Calculated properties

r2SCAN+rVV10 gives Ba3 P4 W1 [Pbca, no. 61] a hole effective mass along the b axis of 1.4 m₀, a m_h* along c of 2.3 m₀ and a hole effective mass along the a axis of 2.5 m₀.
r²SCAN gives Ag1 Fe1 La4 [C2/c, no. 15] a La 5d orbital occupancy per atom of 2.3, an occupied La 5d band center relative to the Fermi level of -1.30 eV, a La 4f orbital occupancy per atom of 0.1, an occupied La 4f band center relative to the Fermi level of -1.04 eV, a Fe 3d orbital occupancy per atom of 6.7 and an occupied Fe 3d band center relative to the Fermi level of -2.21 eV.
r2SCAN+U predicts that Co1 K2 O10 P2 W1 [P41212, no. 92] has a first-order pressure coefficient of the electronic gap of -20.9 meV/GPa, a theoretical volume deformation potential of the band gap a_V of 1.62 eV, a theoretical V(∂E_g^dir/∂V) of 1.79 eV, a d ln M/d ln V of 0.00 and a bulk modulus B of 77.3 GPa.
r²SCAN predicts that Ge6 Lu4 Zn5 [Cmc21, no. 36] has a ρλ along the worst axis of 208 ×10⁻¹⁶ Ω m².